Calculated properties

rev-vdW-DF2 gives CH2 adsorbed on (111)-oriented iridium after prior adsorption of 1.9 C₅H₅ groups per nm² (1.61 nm² surface supercell) (remark: an adsorbed state may be short-lived; the layer has a lower arrangement that the search missed) a shortest bond from adsorbate C to surface Ir of 2.08 Å and a C-H bond length within the adsorbate of 1.10 Å.